We ran r²SCAN on Ge4Pt3 (R-3m, No. 166) and found that its B0 is 146 GPa.
When O4TeZn (Cmmm, No. 65) is calculated with r²SCAN, the B0 is 146 GPa.
When Tm10S19 (P42/n) is calculated with r2SCAN+rVV10, the B0 is 98 GPa.
We ran r2SCAN+rVV10 on Al2GeTe (Pmc2_1, No. 26) and found that its B0 is 57 GPa.
We ran r²SCAN on C4Hf5N (Immm, No. 71) and found that its B0 is 253 GPa.
We ran r²SCAN on FeSi2Y (Cmcm, No. 63) and found that its B0 is 117 GPa.
When OSn2Zr6 (P4/mnc, No. 128) is calculated with r²SCAN, the B0 is 123 GPa.
When Ti2AlB2 (Cmmm) is calculated with r²SCAN, the B0 is 178 GPa.
We ran r²SCAN on O16PtZn15 (Cm, No. 8) and found that its B0 is 138 GPa.
We ran r²SCAN on Ag3P7Pb (P2_1/m, No. 11) and found that its B0 is 44 GPa.
We ran r2SCAN+rVV10 on Li3AlGeO5 (Pna21) and found that its B0 is 88 GPa.
When GaN4PZn2 (Pmn2_1, No. 31) is calculated with r2SCAN+rVV10, the B0 is 202 GPa.
We ran r2SCAN+D4 on Bi2OSe2 (C2/m) and found that its B0 is 28 GPa.
When GeMn2V (F-43m, No. 216) is calculated with r²SCAN, the B0 is 104 GPa.
When Ag2HgS3SiTe (Cm, No. 8) is calculated with r2SCAN+rVV10, the B0 is 50 GPa.
We ran r2SCAN+rVV10 on cryolite-type CuF6Na3 (P2_1/c, No. 14) and found that its B0 is 58 GPa.
When As3CsPd5 (Cmcm, No. 63) is calculated with r²SCAN, the B0 is 61 GPa.
We ran r²SCAN on GaRh3Sc2 (R-3m, No. 166) and found that its B0 is 162 GPa.
We ran r2SCAN+rVV10 on Ga2Sr (P6/mmm, No. 191) and found that its B0 is 49 GPa.
When Cd3Nb(H2PO3)8·4H2O (P1) is calculated with r2SCAN+rVV10, the B0 is 38 GPa.
We ran PBEsol on CoDySn (Pnma, No. 62) and found that its B0 is 101 GPa.
When CMo3W2 (P4_132, No. 213) (no spin) is calculated with r²SCAN, the B0 is 296 GPa.
When Ge2Zr3 (P4/mbm, No. 127) is calculated with r²SCAN, the B0 is 130 GPa.
When CdCu2S3SeSi (Cm, No. 8) is calculated with r²SCAN, the B0 is 78 GPa.
We ran r²SCAN on ordered VTe0.0625Se0.9375 (Fmm2, No. 42) and found that its B0 is 83 GPa.
We ran r2SCAN+U+rVV10 on Pb2Mn3O8 (C2/m) and found that its B0 is 81 GPa.
We ran r²SCAN on Gd2Si (I4/mcm, No. 140) and found that its B0 is 65 GPa.
We ran r²SCAN on Zr3Co (P-3m1) and found that its B0 is 97 GPa.
We ran r2SCAN+U on Mg2O8Ru3 (C2/m, No. 12) and found that its B0 is 137 GPa.
When Ba7O32PbSr8 (P1, No. 1) is calculated with r²SCAN, the B0 is 69 GPa.
When ZrMoO4 (I41/amd) is calculated with r2SCAN+U+rVV10, the B0 is 276 GPa.
When Mn2O6SbV (P1, No. 1) is calculated with r2SCAN+U, the B0 is 161 GPa.